First-principles data

- rhombohedral LaPd2Ga [R-3m]: GGA-PBEsol energy of formation -0.82 eV/atom
- orthorhombic LuInSe2 [Amm2]: r²SCAN energy of formation -1.25 eV/atom
- orthorhombic FeNiPd7 [Fmm2]: HSE energy of formation -0.28 eV/atom
- orthorhombic Mg3Hf2ZrIr3In3 [Imm2]: MACE-MPA-0+D3(BJ) (machine-learned potential) energy of formation -0.45 eV/atom
- cubic HfPt7 [Fm-3m]: TM energy of formation -0.51 eV/atom
- Mg2Zr3In3 [C222]: MACE-MPA-0 (machine-learned potential) energy of formation -0.10 eV/atom
- orthorhombic MgZn4SeTe4 [Imm2]: PET-OMat-S (machine-learned potential) energy of formation -0.58 eV/atom
- rhombohedral ZrSi3C4 [R3m]: r²SCAN+rVV10 (remark: doubtful: it includes the strain energy of another functional's geometry) energy of formation -0.18 eV/atom
- TiCrRu4Ir2 [Cmmm]: HSE energy of formation -0.10 eV/atom
- tetragonal Fe3RuPt4 [I4/mmm]: r²SCAN (remark: not the ground state) energy of formation -0.25 eV/atom
- orthorhombic NbTiSi4 [Amm2]: DFT-LDA (remark: doubtful: it includes the strain energy of another functional's geometry) energy of formation -0.58 eV/atom
- hexagonal TaZn3 [P-6m2]: MACE-MPA-0 (machine-learned potential) energy of formation 0.08 eV/atom
- rhombohedral ScY2P [R-3m]: r²SCAN energy of formation -0.74 eV/atom
- monoclinic Sn2Bi2S5 [Cm]: r²SCAN+SOC energy of formation -0.34 eV/atom
- RbGaBrCl2 [P1]: r²SCAN energy of formation -1.66 eV/atom
- rhombohedral Al2Ni3In [R-3m]: HSE (remark: doubtful: it includes the strain energy of another functional's geometry) energy of formation -0.12 eV/atom
- AlSc2Zr [P4/mmm]: r²SCAN+SOC (remark: doubtful: it includes the strain energy of another functional's geometry) energy of formation -0.26 eV/atom
- monoclinic InGa3AsN3 [Pm]: DFT-LDA (remark: doubtful: it includes the strain energy of another functional's geometry) energy of formation -0.37 eV/atom
- tetragonal ordered InP0.5Sb0.5 [I-42d]: SCAN (remark: doubtful: it includes the strain energy of another functional's geometry) energy of formation -0.23 eV/atom
- triclinic Ir4BiSb3P4 [P1]: PET-OMat-S (machine-learned potential) energy of formation -0.51 eV/atom
- rhombohedral ordered Mg0.8Zn0.2Se [R3m]: HSE energy of formation -1.30 eV/atom
- hexagonal Zr3Cu3SiGe2 [P-62m]: HSE energy of formation -0.61 eV/atom
- tetragonal sodium tetraiodoindate (NaInI4) [I-4]: r²SCAN energy of formation -1.06 eV/atom
- cubic ZrAuAl [F-43m]: WC energy of formation -0.62 eV/atom
- orthorhombic Cu2SiS3 [Cmc2_1]: PET-OMat-S (machine-learned potential) energy of formation -0.45 eV/atom
- tetragonal LaCu4 [I4/mmm]: r²SCAN+D4+SOC (remark: doubtful: it includes the strain energy of another functional's geometry) energy of formation -0.02 eV/atom
- Bi2MoO6 [I-42m]: HSE energy of formation -1.45 eV/atom
- cubic NbV3Fe4Sb4 [P-43m]: r²SCAN energy of formation -0.13 eV/atom
- orthorhombic Ta3Al5 [Cmmm]: GAM energy of formation -0.22 eV/atom
- orthorhombic zirconium germanate (ZrGeO4) [Cmmm]: DFT-LDA energy of formation -2.94 eV/atom
- rhombohedral Ru5Al2 [R-3m]: SevenNet-0 (machine-learned potential) energy of formation -0.21 eV/atom
- tetragonal TaPt [P4/mmm]: r²SCAN-L energy of formation -0.59 eV/atom